Simulation summary

[GLLB-SC] ZnSiN2 (R-3m): hole mass (harmonic mean over directions) = 0.714 m_e
[DFT-LDA] Na₃BiS₄ (I4̄3m): hole mass (harmonic mean over directions) = 0.989 m_e